{"compound": "α-cristobalite SiO2(101) with 4.9 single silanols per nm²", "system": "O atom (in HHfI2O; bonded to H and Hf; accepting an H bond from O) of the adsorbed product of the step O-HfI3* + H2O → O-HfI2(OH)* + HI (earlier: HfI4 binds at O-H and loses I as HI), coverage 0.61 per nm²", "method": "r²SCAN ΔSCF on r²SCAN+rVV10 geometries", "remark": "its lab check passed, but had no case like this; the product may have lower forms", "core-level O 1s binding energy (from the vacuum level of the adsorbate-free surface, calibrated to one measured line) [eV]": 537.86, "core-level O 1s binding-energy shift (relative to the substrate's own line) [eV]": -0.11, "initial-state part of the O 1s shift (relative to the substrate's own line) [eV]": 0.14, "final-state (screening) part of the O 1s shift (relative to the substrate's own line) [eV]": -0.25}
{"compound": "hydroxylated (1̄11) surface of monoclinic HfO₂ with 2.3 terminal and 2.3 bridging OH groups per nm²", "system": "surface O atom (bonded to 3 Hf, and to Mo of the adsorbate; 1.2 Å below the adsorbate-free surface's top heavy atom) beside the adsorbed product of the step O-MoF5* + H2O → O-MoF4(OH)* + HF (earlier: MoF6 binds at O-H and loses F as HF), 0.76 nm⁻² coverage", "method": "HSE06 ΔSCF on r²SCAN+rVV10 geometries", "remark": "its lab check passed, but had no case like this; the product may have lower forms", "core-level O 1s binding energy (from the vacuum level of the adsorbate-free surface, calibrated to one measured line) [eV]": 536.09, "core-level O 1s binding-energy shift (relative to the substrate's own line) [eV]": 0.89}
{"compound": "bare alpha-Al₂O₃ (0001)", "system": "surface O atom (bonded to 4 Al; 0.1 Å below the adsorbate-free surface's top heavy atom) beside the adsorbed product of the step MoCl5 → MoCl4* + Cl*, 0.73 nm⁻² coverage", "method": "r²SCAN ΔSCF on r²SCAN+rVV10 geometries", "remark": "its lab check passed, but had no case like this; the product may have lower forms", "core-level O 1s binding energy (from the vacuum level of the adsorbate-free surface, calibrated to one measured line) [eV]": 536.52, "core-level O 1s binding-energy shift (relative to the substrate's own line) [eV]": 1.18, "initial-state part of the O 1s shift (relative to the substrate's own line) [eV]": 0.86, "final-state (screening) part of the O 1s shift (relative to the substrate's own line) [eV]": 0.32}